{"compound": "amorphous InGaZnO₄ with a low mass density of 5.53 g cm⁻³", "system": "O atom (bonded to 1 In, 1 Ga and 1 Zn; 2.67 Å from the defect) at an O vacancy (charge +2; the missing O was bonded to 1 In and 2 Ga; nearest metals In at 2.1 Å, Ga at 2.6 Å, Ga at 2.6 Å, In at 3.3 Å and Zn at 3.4 Å)", "method": "r2SCAN", "remark": "not checked against measurements; a learned potential made the glass; without the cell's charged background, about 0.2 eV higher per unit of positive charge; with the core hole its sign may differ", "initial-state O 1s core-level shift (CLS) from the mean O binding energy in the defect-free film [eV]": -0.11, "O 1s binding energy shift without final-state effects, relative to the same atom in the absence of the defect [eV]": 0.04}